DFT results

NiBa2C2 (space group P-3m1) by r2SCAN -> EFG Vzz (Ba) 9.05 ×10²¹ V/m², quadrupole asymmetry parameter for barium 0.00, abs(CQ) for Ba 51.6 MHz, highest nuclear quadrupole resonance frequency of barium 25.8 MHz, EFG Vzz (Ni) -7.56 ×10²¹ V/m², quadrupole asymmetry parameter for nickel 0.00
Ag2KSb2 (space group C2/m) by r²SCAN+rVV10 -> average K Bader charge 0.77 e, average Ag Bader charge -0.12 e, average Sb Bader charge -0.27 e